First-principles data

titanite-type CaGe$_{2}$O$_{5}$ (C2/c), point defect Sn$_{\mathrm{Ca}}$, on 1 of 4 sublattice sites by HSE06 => unit-cell parameter a 6.628 Å, cell length b 8.816 Å, cell parameter along the c axis 6.945 Å, doped-site bond distance d$_{avg}$, averaged over the 7 nearest neighbours 2.521 Å, change in cell volume per atom 1.445 %